NdCoSi (P4/nmm)
functional: r2SCAN
remark: 4f levels left out
calculated bandgap: 0.00 eV